Computed values

formula  space group  system  method  remark  substitution energy [eV]
HInK  R-3m  barium on the potassium site, 1 out of 8  DFT (r2SCAN)  doubtful  -0.27
LaP2Pd4  P4_2/mnm  tellurium on the phosphorus site, 1 out of 8  hybrid DFT (HSE06)  -  0.50
Co2FeSi  Fm-3m  zirconium on the cobalt site, 1 out of 16  OFR2  doubtful: it includes the strain energy of another functional's geometry  1.62
chalcopyrite zinc tin diphosphide  -  nitrogen on the phosphorus site, 1 out of 16  optB88-vdW  doubtful: it includes the strain energy of another functional's geometry  1.04
Mg9In4  I4/m  Au substituting for Mg (site 3 of 3), 1 in 27  r2SCAN+SOC  doubtful: it includes the strain energy of another functional's geometry  -0.66
LT-GePtTi  -  niobium on the titanium site, 1 out of 8  OFR2  -  1.70
Au3Al2  Pnma  Ag substituting for Au (next to 6 Al and 4 Au), 1 in 24  BEEF-vdW  doubtful: it includes the strain energy of another functional's geometry  0.64
Co3Si7  Im-3m  gallium on the silicon site (4-fold site), 1 out of 28  SCAN+rVV10  doubtful: it includes the strain energy of another functional's geometry  -0.11
BiCu2O2Se2Y  P4mm  titanium on the yttrium site, 1 out of 4  hybrid DFT (HSE06)  doubtful: it includes the strain energy of another functional's geometry  2.48
PtS3SnTe  P3m1  nitrogen on the sulfur site (site 2 of 3), 1 out of 12  mBEEF  doubtful: it includes the strain energy of another functional's geometry  3.64
HfO6Sr2Ti  C2/m  scandium on the titanium site, 1 out of 4  MACE-MPA-0 (machine-learned potential)  -  0.84
Ge8SiSn5  Cm  antimony on the tin site (site 2 of 5), 1 out of 15  r2SCAN+SOC  doubtful: it includes the strain energy of another functional's geometry  0.59